Relaxed structures from a DFT study of interstitial Na near the interface of amorphous HfO2 on amorphous InGaZn4O7

They can include metastable forms and reference structures, such as a clean host or a free molecule. Learned potentials proposed many of the starting structures, and made any amorphous part.

A periodic cell (Ga11Hf40In11NaO157Zn44, net moment 1 μB), relaxed in r2SCAN:
264
Lattice="11 0 0 0 11 0 0 0 26.5684" pbc="T T T"
O 3.117 6.414 0.542
O 0.029 7.12 0.579
In 1.359 2.566 0.844
O 9.698 9.484 0.908
O 6.729 8.91 0.979
Zn 0.07 10.841 1.021
Zn 7.75 7.045 1.133
O 1.874 10.027 1.14
O 6.629 5.433 1.191
Na 5.294 7.085 1.224
Zn 2.848 8.391 1.312
O 5.159 0.066 1.47
Zn 5.775 1.932 1.468
O 1.615 4.551 1.475
In 7.938 10.522 1.598
Zn 3.691 4.929 1.698
O 10.736 1.609 1.991
Zn 3.272 0.105 2.071
Zn 10.253 7.971 2.245
O 7.62 1.523 2.295
O 4.96 3.559 2.403
O 2.512 1.86 2.49
Zn 5.497 9.364 2.604
Zn 6.794 4.4 2.743
Ga 9.173 2.363 2.808
O 8.864 4.131 2.762
O 4.151 8.034 2.76
O 8.489 7.324 2.862
Zn 1.341 5.183 3.319
O 3.315 5.481 3.64
O 7.085 10.033 3.609
Zn 0.867 1.822 3.71
O 0.058 6.534 3.689
In 3.587 3.164 3.936
O 10.312 9.185 3.942
O 3.971 10.662 3.949
In 8.97 5.719 4.173
Ga 3.704 7.175 4.35
Zn 5.801 0.299 4.406
O 9.873 1.839 4.514
O 1.56 3.527 4.463
Zn 8.22 8.742 4.536
O 6.972 4.9 4.607
O 2.198 8.363 4.615
Ga 0.421 7.947 4.837
Zn 10.137 10.924 4.76
O 5.045 2.101 5.012
O 1.261 0.319 5.089
Ga 2.751 10.065 5.151
Zn 6.37 3.394 5.577
O 5.025 7.444 5.591
O 8.193 7.2 5.701
O 9.938 4.94 5.899
Zn 0.916 4.66 6.009
Zn 9.51 3.035 6.126
Zn 6.438 6.176 6.106
O 8.862 10.352 6.111
O 5.998 10.862 6.366
O 2.164 5.995 6.505
O 0.009 7.921 6.61
Ga 1.159 1.351 6.655
Zn 5.326 8.987 6.744
Zn 4.652 1.279 6.777
O 7.733 2.409 6.753
Ga 7.672 0.491 6.944
O 5.314 4.54 6.912
O 3.37 9.642 6.857
O 0.368 2.96 6.972
O 2.829 1.207 7.416
In 9.4 6.565 7.358
Zn 10.163 9.556 7.402
Zn 3.634 5.256 7.496
O 0.1 0.268 7.716
Zn 1.81 7.488 7.724
O 7.602 5.511 8.003
O 6.317 8.33 8.334
O 5.226 2.009 8.504
In 6.557 3.655 8.464
Ga 2.661 10.45 8.454
O 10.695 5.598 8.746
O 7.7 0.254 8.754
Zn 0.626 3.89 8.753
O 9.381 8.381 8.788
O 1.466 9.059 8.839
O 2.581 4.119 8.949
O 3.483 6.879 8.9
Zn 3.305 2.338 9.215
Ga 0.231 0.925 9.445
Zn 4.614 8.355 9.443
Zn 5.748 0.537 9.627
In 6.713 6.456 9.628
O 4.194 10.251 9.598
O 2.031 0.746 9.832
O 10.654 2.589 9.833
In 7.69 9.334 9.815
O 5.351 4.871 10.07
In 10.948 8.949 10.334
Zn 8.288 1.348 10.426
O 7.374 3.103 10.436
O 10.1 10.881 10.398
In 3.3 5.484 10.476
Ga 10.275 5.925 10.482
O 8.423 6.121 10.898
O 6.046 8.01 10.862
O 4.072 2.081 11.048
O 0.542 7.113 11.093
O 6.91 10.99 11.104
Zn 5.585 3.32 11.385
O 8.936 8.87 11.522
In 3.334 10.978 11.526
Zn 8.419 4.263 11.644
O 10.42 4.553 11.733
Zn 10.772 2.626 11.786
O 1.593 9.785 11.933
O 2.283 4.586 12.105
O 3.726 6.867 12.141
Zn 2.082 7.944 12.171
O 9.092 1.597 12.312
Zn 9.402 10.628 12.258
Zn 2.752 2.663 12.407
Zn 8.305 7.382 12.555
Ga 5.175 7.95 12.578
O 4.715 9.738 12.6
Zn 6.388 10.778 12.948
O 1.026 1.822 12.985
Zn 0.587 5.446 13.065
O 5.155 3.998 13.179
O 6.55 7.025 13.428
O 3.723 0.944 13.468
O 8.194 4.107 13.578
Zn 3.51 5.136 13.6
Zn 1.058 10.866 13.685
O 6.556 1.611 13.794
O 1.399 7.123 13.785
Ga 8.284 2.273 13.875
O 9.558 6.67 13.886
O 10.223 9.979 13.886
Zn 6.491 5.083 13.981
Zn 10.759 8.128 14.317
O 7.174 9.588 14.292
O 2.968 3.213 14.416
O 10.954 4.275 14.639
Zn 4.091 10.267 14.602
Hf 4.819 2.235 14.676
O 4.532 8.22 14.745
O 2.196 9.734 14.885
Hf 1.149 2.695 14.987
O 9.337 1.535 15.195
Hf 9.296 5.255 15.329
O 3.137 5.765 15.422
Hf 2.593 7.72 15.414
Hf 8.758 10.328 15.373
Hf 6.522 7.844 15.528
O 0.994 0.865 15.618
O 7.28 5.894 15.614
O 4.776 0.691 16.029
O 5.139 3.77 16.036
O 8.485 8.346 16.114
O 8.219 3.762 16.244
O 0.661 7.956 16.156
O 7.546 0.472 16.537
O 10.258 10.005 16.633
O 1.857 3.31 16.819
Hf 1.324 10.278 16.859
O 5.399 6.57 17.017
O 5.894 9.102 17.018
Hf 3.418 4.622 17.079
O 9.836 6.021 17.115
Hf 8.751 2.065 17.228
O 2.911 8.774 17.192
Hf 6.626 4.723 17.372
Hf 10.113 8.028 17.451
Hf 5.863 0.068 17.657
O 1.975 0.678 18.099
O 10.281 3.509 18.07
Hf 4.477 7.928 18.183
O 10.189 1.03 18.29
O 7.271 2.877 18.343
O 2.983 6.208 18.279
Hf 0.939 2.29 18.517
O 4.906 4.272 18.488
O 0.352 9.385 18.646
O 7.716 5.834 18.747
O 8.776 8.674 18.906
O 7.53 0.3 18.999
O 4.742 9.879 18.97
O 5.105 1.487 19.2
O 2.338 3.78 19.237
Hf 9.602 5.104 19.17
O 0.302 6.821 19.301
Hf 9.395 10.606 19.559
O 5.666 7.403 19.805
Hf 1.88 5.678 20.035
Hf 4.216 3.215 20.059
Hf 7.694 7.659 20.248
Hf 7.248 1.991 20.313
O 8.678 3.647 20.384
Hf 1.105 8.777 20.357
O 0.658 1.983 20.525
O 2.805 7.576 20.54
O 2.429 10.301 20.62
Hf 4.386 10.97 20.561
O 10.97 4.661 20.741
O 9.027 1.128 20.832
O 9.025 6.402 20.918
O 5.926 3.426 21.085
O 10.915 10.343 21.052
O 3.371 1.665 21.211
O 3.619 5.018 21.16
O 8.378 9.52 21.279
O 6.197 0.524 21.426
Hf 10.043 2.745 21.57
Hf 4.735 7.36 21.627
O 4.789 9.422 21.849
Hf 1.614 0.726 21.873
O 6.768 7.933 22.125
O 10.983 7.989 22.052
O 1.446 5.956 22.272
Hf 10.261 5.889 22.434
O 7.896 2.535 22.638
Hf 6.677 10.005 22.648
O 5.716 5.887 22.709
O 10.848 1.156 22.95
O 1.753 3.217 22.911
Hf 6.573 4.066 22.936
Hf 9.945 9.89 22.856
Hf 2.973 4.641 23.068
O 1.616 9.748 23.079
O 10.355 3.954 23.231
O 3.575 7.426 23.295
O 8.303 5.493 23.404
Hf 1.548 7.727 23.44
O 8.322 10.902 23.524
O 4.644 3.476 23.593
O 8.898 8.284 23.779
O 2.327 1.005 23.857
Hf 7.174 7.092 24.083
O 5.763 0.638 24.255
Hf 0.571 2.455 24.481
O 0 6.699 24.49
O 6.121 8.913 24.457
Hf 7.787 1.495 24.632
O 2.504 5.703 24.749
O 10.772 9.742 24.79
Hf 4.073 1.92 24.856
O 7.218 3.568 24.905
Zn 9.18 4.142 24.891
O 9.57 2.132 25.104
Hf 1.861 10.427 25.131
O 5.664 6.202 25.314
Hf 3.953 7.196 25.305
O 2.073 8.344 25.316
O 2.416 2.952 25.606
Hf 9.929 8.126 25.651
O 3.714 0.07 25.751
O 0.037 4.111 25.846
O 8.283 7.02 25.874
Hf 5.606 10.215 26.018
O 0.794 0.934 26.055
Zn 6.088 4.419 26.243
O 7.377 0.323 26.276
Hf 1.161 5.697 26.314
O 5.141 2.673 26.358
O 4.362 8.666 26.541

A periodic cell (Ga11Hf40In11NaO157Zn44, net moment 1 μB), relaxed in r2SCAN:
264
Lattice="11 0 0 0 11 0 0 0 26.5684" pbc="T T T"
O 4.491 8.588 0.092
O 10.923 7.065 0.579
Na 6.44 7.305 0.558
O 3.024 6.443 0.65
In 1.496 2.505 0.85
O 6.861 9.259 0.838
O 9.749 9.521 0.857
Zn 8.41 5.736 1.118
Zn 0.218 10.769 1.059
O 6.29 5.305 1.286
Zn 5.824 1.816 1.4
Zn 2.987 8.361 1.433
O 5.1 0.016 1.511
O 1.312 4.475 1.49
O 1.902 9.911 1.482
In 8.087 10.68 1.564
Zn 4.474 5.821 1.946
O 10.823 1.592 1.969
Zn 3.3 0.053 2.209
Zn 10.135 8.02 2.211
O 7.738 1.581 2.335
O 2.562 1.836 2.526
O 8.875 4.237 2.451
Zn 5.672 9.234 2.473
O 5.218 3.241 2.554
O 8.504 7.03 2.552
Ga 9.3 2.448 2.692
Zn 6.802 4.224 2.842
O 4.445 7.769 2.754
Zn 1.491 5.216 3.235
O 3.473 5.46 3.625
O 7.134 10.035 3.589
Zn 0.927 1.891 3.72
O 0.135 6.526 3.668
In 3.668 3.189 3.84
O 10.267 9.19 3.92
O 4.025 10.562 4.026
In 9.04 5.795 4.149
Zn 5.812 0.271 4.385
O 9.929 1.959 4.448
Ga 3.77 7.148 4.449
O 1.674 3.571 4.456
O 2.265 8.357 4.52
O 7.157 4.822 4.651
Zn 8.225 8.942 4.75
Zn 10.181 10.998 4.695
Ga 0.464 7.973 4.756
O 1.265 0.316 5.093
O 5.035 2.065 5.059
Ga 2.754 10.046 5.185
Zn 6.374 3.346 5.569
O 8.256 7.253 5.647
O 5.091 7.405 5.68
O 10.007 4.992 5.861
Zn 1 4.722 5.953
Zn 9.548 3.093 6.109
Zn 6.532 6.141 6.13
O 8.924 10.414 6.092
O 2.287 6.068 6.4
O 6.043 10.842 6.38
O 0.089 7.97 6.548
Ga 1.188 1.378 6.65
Zn 4.688 1.273 6.793
O 7.786 2.425 6.76
Zn 5.356 8.991 6.763
O 0.431 3.01 6.928
O 5.352 4.526 6.893
O 3.325 9.521 6.888
Ga 7.705 0.52 6.955
In 9.466 6.612 7.334
O 2.854 1.145 7.405
Zn 10.271 9.587 7.393
Zn 3.685 5.284 7.48
Zn 1.953 7.612 7.61
O 0.087 0.341 7.71
O 7.626 5.559 7.952
O 6.358 8.354 8.351
O 5.245 2.019 8.514
In 6.587 3.67 8.452
Ga 2.674 10.463 8.469
Zn 0.652 3.906 8.721
O 10.691 5.591 8.732
O 9.421 8.412 8.746
O 7.727 0.275 8.76
O 1.44 9.106 8.812
O 2.612 4.139 8.911
O 3.507 6.911 8.88
Zn 3.328 2.358 9.219
Ga 0.245 0.95 9.452
Zn 4.645 8.37 9.46
Zn 5.76 0.552 9.644
In 6.737 6.473 9.61
O 4.204 10.262 9.602
O 2.048 0.777 9.837
O 10.682 2.621 9.825
In 7.724 9.351 9.802
O 5.362 4.894 10.046
In 10.963 8.957 10.333
Zn 8.291 1.368 10.427
O 7.384 3.127 10.429
O 10.119 10.896 10.399
In 3.301 5.509 10.456
Ga 10.292 5.927 10.47
O 8.438 6.135 10.881
O 6.062 8.012 10.869
O 4.085 2.097 11.054
O 0.56 7.116 11.076
O 6.925 10.994 11.107
Zn 5.587 3.352 11.375
O 8.954 8.873 11.507
In 3.333 10.99 11.533
Zn 8.422 4.286 11.647
O 10.42 4.57 11.738
Zn 10.774 2.645 11.78
O 1.593 9.792 11.929
O 2.284 4.599 12.086
O 3.726 6.876 12.133
Zn 2.082 7.951 12.175
O 9.092 1.612 12.304
Zn 9.41 10.639 12.251
Zn 2.746 2.677 12.397
Zn 8.302 7.392 12.547
Ga 5.177 7.954 12.574
O 4.713 9.743 12.598
Zn 6.385 10.781 12.946
O 1.021 1.83 12.979
Zn 0.584 5.454 13.07
O 5.149 4.01 13.175
O 6.55 7.031 13.429
O 3.705 0.943 13.47
O 8.186 4.116 13.577
Zn 3.502 5.143 13.595
Zn 1.05 10.872 13.687
O 6.543 1.615 13.789
O 1.387 7.132 13.784
Ga 8.271 2.281 13.863
O 9.542 6.678 13.893
O 10.211 9.984 13.883
Zn 6.483 5.091 13.981
Zn 10.746 8.134 14.323
O 7.159 9.588 14.294
O 2.956 3.218 14.403
O 10.939 4.282 14.644
Zn 4.081 10.267 14.606
Hf 4.805 2.236 14.673
O 4.517 8.221 14.744
O 2.181 9.737 14.891
Hf 1.139 2.7 14.981
O 9.31 1.532 15.186
Hf 9.282 5.265 15.339
O 3.114 5.768 15.42
Hf 2.578 7.724 15.421
Hf 8.74 10.33 15.371
Hf 6.504 7.845 15.533
O 0.974 0.87 15.616
O 7.261 5.897 15.621
O 4.766 0.691 16.025
O 5.112 3.77 16.031
O 8.466 8.351 16.121
O 8.199 3.767 16.239
O 0.643 7.953 16.163
O 7.534 0.459 16.55
O 10.242 10.008 16.63
O 1.841 3.314 16.815
Hf 1.306 10.28 16.864
O 5.366 6.558 17.021
O 5.872 9.092 17.025
Hf 3.396 4.63 17.083
O 9.817 6.029 17.132
Hf 8.733 2.067 17.214
O 2.893 8.772 17.2
Hf 6.594 4.708 17.37
Hf 10.09 8.039 17.458
Hf 5.842 0.058 17.666
O 10.255 3.51 18.047
O 1.946 0.69 18.092
Hf 4.455 7.915 18.197
O 10.147 1.03 18.301
O 7.232 2.839 18.322
O 2.959 6.205 18.296
Hf 0.908 2.297 18.509
O 4.873 4.252 18.49
O 7.675 5.804 18.742
O 0.316 9.396 18.657
O 8.743 8.658 18.921
O 7.487 0.256 19.017
O 4.726 9.865 18.981
O 5.082 1.473 19.213
O 2.3 3.776 19.241
Hf 9.557 5.093 19.167
O 0.299 6.852 19.339
Hf 9.365 10.594 19.562
O 5.628 7.396 19.833
Hf 4.171 3.209 20.07
Hf 1.855 5.667 20.057
Hf 7.2 1.959 20.302
Hf 7.652 7.666 20.277
O 8.648 3.614 20.353
Hf 1.059 8.749 20.373
O 0.614 1.978 20.516
O 2.774 7.568 20.57
O 2.389 10.29 20.566
Hf 4.351 10.953 20.567
O 10.938 4.658 20.726
O 8.977 1.097 20.847
O 8.986 6.391 20.905
O 5.893 3.406 21.077
O 10.871 10.324 21.063
O 3.323 1.651 21.19
O 3.581 5.006 21.179
O 8.351 9.487 21.314
O 6.161 0.498 21.438
Hf 9.996 2.722 21.561
Hf 4.669 7.368 21.659
Hf 1.566 0.695 21.828
O 4.713 9.419 21.9
O 10.913 7.978 22.082
O 6.708 7.944 22.155
O 1.399 5.957 22.292
Hf 10.231 5.87 22.421
O 7.863 2.53 22.629
O 5.71 5.875 22.69
Hf 6.606 10.008 22.718
Hf 6.532 4.048 22.919
Hf 9.88 9.856 22.857
O 10.824 1.128 22.954
O 1.728 3.262 22.951
O 1.633 9.707 23.006
Hf 2.949 4.685 23.122
O 10.301 3.93 23.196
O 3.531 7.279 23.343
O 8.264 5.472 23.353
Hf 1.491 7.707 23.483
O 4.614 3.473 23.598
O 8.285 10.871 23.578
O 2.335 0.99 23.772
O 8.774 8.257 23.881
Hf 7.098 7.022 24.051
O 5.729 0.597 24.215
Hf 0.53 2.472 24.484
O 10.946 6.709 24.488
O 6.098 8.882 24.515
Hf 7.768 1.535 24.617
O 10.794 9.594 24.731
Hf 4.034 1.865 24.797
O 2.448 5.666 24.85
O 7.166 3.589 24.915
Zn 9.135 4.185 24.867
Hf 1.84 10.423 25.002
O 9.544 2.129 25.1
O 5.606 6.148 25.299
O 2.151 8.401 25.304
Hf 3.88 7.168 25.433
O 2.371 2.908 25.572
O 3.657 0.011 25.732
Hf 9.829 8.06 25.677
O 10.968 4.127 25.754
O 8.3 6.679 25.941
O 0.812 0.862 26.04
Hf 5.601 10.256 26.053
Zn 5.867 4.328 26.206
O 7.261 0.594 26.334
O 5.033 2.585 26.341
Hf 1.11 5.632 26.422

A periodic cell (Ga11Hf40In11NaO157Zn44, net moment 1 μB), relaxed in r2SCAN:
264
Lattice="11 0 0 0 11 0 0 0 26.5684" pbc="T T T"
O 4.685 8.529 0.155
O 2.944 6.608 0.558
O 10.694 7.026 0.598
In 1.546 2.728 0.715
Na 6.656 7.181 0.987
Zn 9.057 5.632 1.063
O 9.868 9.584 1.116
Zn 0.201 10.938 1.078
Zn 6.131 1.664 1.231
O 1.986 10.087 1.154
Zn 3.001 8.486 1.331
O 1.375 4.666 1.398
O 5.433 10.73 1.446
O 5.839 5.1 1.451
In 7.954 10.378 1.534
Zn 3.509 0.211 1.76
Zn 4.239 6.012 1.918
O 10.978 1.735 1.951
O 7.954 1.331 2.275
O 2.725 1.942 2.297
Zn 10.172 8.041 2.334
O 8.874 4.158 2.422
O 8.54 6.927 2.451
Ga 9.362 2.376 2.665
Zn 6.789 4.141 2.787
O 4.174 7.823 2.858
O 5.628 2.527 2.965
Zn 5.346 9.324 3.001
Zn 1.437 5.26 3.181
O 7.18 9.672 3.384
Zn 1.063 1.892 3.613
O 3.458 5.432 3.636
In 3.721 3.276 3.677
O 0.15 6.627 3.668
O 4.078 10.721 3.83
O 10.281 9.237 4.031
In 8.959 5.797 4.141
Zn 5.633 0.924 4.211
O 1.657 3.6 4.319
O 9.954 1.974 4.444
O 7.073 4.844 4.596
Ga 3.587 7.083 4.636
Zn 10.178 0.063 4.702
O 2.247 8.498 4.663
Ga 0.473 8.03 4.829
Zn 8.248 8.976 4.785
O 1.357 0.449 5.04
Ga 2.841 10.209 5.079
O 4.647 2.393 5.344
Zn 6.227 3.465 5.628
O 5.076 7.541 5.613
O 8.224 7.256 5.656
Zn 1.037 4.74 5.835
O 10.02 5.045 5.802
O 6.096 0.053 6.058
Zn 9.541 3.149 6.052
Zn 6.485 6.253 6.071
O 8.908 10.449 6.089
O 2.38 6.143 6.229
Ga 1.186 1.473 6.616
O 0.075 7.943 6.609
Zn 5.445 9.162 6.636
O 7.764 2.528 6.714
Zn 4.603 1.179 6.841
O 3.556 9.957 6.788
Ga 7.687 0.621 6.878
O 0.438 3.112 6.877
O 5.42 4.749 6.972
In 9.455 6.62 7.335
Zn 10.265 9.639 7.393
O 2.768 1.315 7.527
Zn 3.681 5.338 7.498
O 0.053 0.427 7.647
Zn 1.798 7.509 7.709
O 7.734 5.546 8.046
O 6.347 8.448 8.252
O 5.251 2.064 8.489
In 6.618 3.697 8.456
Ga 2.674 10.554 8.453
O 7.658 0.326 8.686
Zn 0.66 3.951 8.689
O 10.815 5.705 8.705
O 9.419 8.459 8.733
O 1.436 9.187 8.711
O 3.426 6.956 8.846
O 2.621 4.219 8.889
Zn 3.322 2.423 9.218
Zn 4.646 8.405 9.335
Ga 0.234 0.994 9.41
Zn 5.737 0.607 9.646
In 6.772 6.493 9.613
O 4.19 10.295 9.587
In 7.72 9.403 9.748
O 10.7 2.674 9.796
O 2.006 0.777 9.889
O 5.367 4.941 10.061
In 10.976 9.024 10.315
O 10.073 10.948 10.338
Zn 8.285 1.385 10.407
O 7.389 3.152 10.435
In 3.31 5.549 10.468
Ga 10.332 5.97 10.453
O 6.048 8.051 10.782
O 8.481 6.167 10.882
O 4.082 2.123 11.033
O 0.59 7.179 11.022
O 6.924 0.02 11.08
Zn 5.584 3.379 11.374
O 8.95 8.915 11.477
In 3.319 10.993 11.525
Zn 8.454 4.312 11.635
O 10.455 4.598 11.71
Zn 10.79 2.66 11.76
O 1.567 9.8 11.916
O 2.304 4.608 12.096
O 3.727 6.914 12.102
Zn 2.075 7.966 12.176
Zn 9.414 10.663 12.238
O 9.103 1.63 12.289
Zn 2.745 2.673 12.4
Zn 8.336 7.432 12.539
Ga 5.197 7.968 12.507
O 4.722 9.748 12.58
Zn 6.392 10.79 12.932
O 1.014 1.835 12.978
Zn 0.593 5.436 13.089
O 5.15 4.015 13.183
O 6.561 7.053 13.378
O 3.714 0.941 13.453
O 8.196 4.121 13.559
Zn 3.497 5.111 13.633
Zn 1.037 10.877 13.696
O 6.549 1.619 13.786
O 1.384 7.121 13.769
Ga 8.277 2.286 13.855
Zn 6.494 5.115 13.938
O 9.544 6.681 13.887
O 10.201 9.984 13.873
Zn 10.749 8.135 14.33
O 7.156 9.597 14.291
O 2.95 3.198 14.408
O 10.932 4.273 14.645
Zn 4.081 10.257 14.595
Hf 4.808 2.226 14.683
O 4.519 8.216 14.749
O 2.177 9.725 14.875
Hf 1.132 2.688 15
O 9.308 1.529 15.183
Hf 9.269 5.263 15.331
O 3.094 5.75 15.445
Hf 2.579 7.711 15.408
Hf 8.74 10.322 15.38
Hf 6.494 7.847 15.524
O 0.98 0.852 15.622
O 7.243 5.896 15.594
O 4.772 0.669 16.018
O 5.094 3.751 16.045
O 8.462 8.342 16.115
O 8.186 3.764 16.234
O 0.64 7.928 16.157
O 7.54 0.444 16.57
O 10.254 9.983 16.625
O 1.832 3.283 16.826
Hf 1.307 10.249 16.868
O 5.361 6.534 17.02
O 5.883 9.067 17.045
Hf 3.371 4.616 17.124
O 9.794 6.012 17.127
Hf 8.735 2.063 17.215
O 2.884 8.74 17.186
Hf 6.575 4.691 17.361
Hf 10.085 8.017 17.463
Hf 5.834 0.036 17.68
O 1.932 0.645 18.122
O 10.25 3.483 18.055
Hf 4.447 7.885 18.198
O 10.118 0.992 18.313
O 7.226 2.816 18.318
O 2.961 6.188 18.346
Hf 0.884 2.251 18.539
O 4.864 4.23 18.501
O 7.664 5.79 18.75
O 0.333 9.347 18.669
O 8.745 8.63 18.926
O 7.456 0.211 19.045
O 4.659 9.856 18.963
O 5.075 1.444 19.22
O 2.281 3.752 19.237
Hf 9.562 5.079 19.181
O 0.265 6.767 19.332
Hf 9.339 10.566 19.607
O 5.573 7.339 19.837
Hf 4.148 3.174 20.078
Hf 1.821 5.62 20.111
Hf 7.627 7.587 20.244
Hf 7.186 1.933 20.298
O 8.643 3.586 20.365
Hf 1.028 8.728 20.408
O 0.565 1.917 20.528
O 2.706 7.502 20.649
Hf 4.328 10.928 20.578
O 2.369 10.232 20.745
O 10.916 4.611 20.77
O 8.957 1.089 20.863
O 8.997 6.364 20.89
O 5.888 3.395 21.055
O 10.825 10.279 21.108
O 3.288 1.628 21.168
O 3.511 4.873 21.266
O 8.311 9.439 21.319
O 6.146 0.473 21.45
Hf 9.98 2.714 21.59
Hf 4.644 7.305 21.698
O 4.792 9.355 21.796
Hf 1.536 0.711 21.927
O 6.724 7.78 22.124
O 10.906 7.901 22.088
O 1.387 5.848 22.345
Hf 10.194 5.85 22.459
Hf 6.661 9.903 22.617
O 7.835 2.49 22.653
O 1.551 3.018 22.837
Hf 6.468 4.002 22.918
O 5.533 5.827 22.859
O 10.755 1.083 23.045
Hf 9.955 9.788 22.982
Hf 2.818 4.433 23.175
O 8.126 5.408 23.226
O 1.282 9.702 23.182
O 10.214 3.94 23.274
O 3.516 7.554 23.356
O 4.547 3.321 23.537
Hf 1.48 7.635 23.513
O 8.282 10.802 23.607
O 2.503 0.773 23.785
O 8.718 8.175 23.925
Hf 7.064 6.923 24.088
O 5.75 0.526 24.23
O 5.9 8.748 24.347
Hf 0.391 2.501 24.523
O 10.957 6.659 24.495
Hf 7.769 1.514 24.573
Hf 4.076 1.754 24.822
O 2.532 5.712 24.76
O 6.99 3.503 24.9
Zn 9.008 4.351 24.968
O 10.615 9.626 24.993
O 9.438 2.277 25.22
Hf 1.803 10.385 25.153
O 2.4 2.956 25.338
O 5.65 6.132 25.44
Hf 3.992 7.241 25.361
O 2.102 8.357 25.367
O 0.083 4.15 25.811
O 8.434 6.187 25.846
O 3.736 10.929 25.824
Hf 9.472 8.218 25.871
Hf 5.73 10.12 25.906
O 0.814 0.981 26.015
O 7.243 0.561 26.341
Zn 5.773 4.282 26.256
Hf 1.094 5.841 26.284
O 4.934 2.503 26.48
O 7.602 8.919 26.504
